Calculated properties

monoclinic ordered Mg2Ta0.5Nb0.5N3 [Cm, No. 8], 2.5 GPa by r2SCAN -> longest distance from Nb to its first shell of neighbours 2.164 Å, change in volume -8.482 %